Computed values

According to r²SCAN+U, SrLaMo2O8 (I-4) (at 600 K) has a median free path ℓ of the phonons that carry heat of 10 nm, a median speed of heat-carrying phonons of 2.6 km s⁻¹ and a median heat-carrier lifetime of 3.0 ps.
According to r2SCAN meta-GGA, 10H-SiC (P3m1) (600 K) has a grain-interior phonon thermal conductivity parallel to a at 100 nm grain size of 67 W/mK, a κ$_L$ along b in a single 100 nm grain of 67 W/mK and a lattice contribution to the thermal conductivity along c within one grain of size 100 nm of 40 W/mK.
At the r2SCAN meta-GGA level, SrTaO$_2$N (Cc) (300 K) shows a phononic part of the thermal conductivity of 4.5 W/mK, an isotopically pure κ$_{ph}$ of 4.5 W/mK, a κ$_{lat}$ (grain size 100 nm) of 3.8 W/mK, a lattice contribution to the thermal diffusivity of 1.8 mm²/s, a volumetric heat capacity at constant volume of 2.51 MJ/(m³ K) and a heat-capacity-weighted anharmonic linewidth (% of frequency) of 2.5.
At the r²SCAN+rVV10 level, HgCd$_2$Se$_2$S (Cmc2$_1$) shows a lattice vibrational free energy at 50 K of 22 meV/atom, a lattice vibrational free energy at 100 K of 14 meV/atom, a lattice vibrational free energy at 200 K of -14 meV/atom, a lattice vibrational free energy at 298 K of -54 meV/atom, a lattice vibrational free energy at 600 K of -220 meV/atom and a lattice vibrational free energy at 1000 K of -500 meV/atom.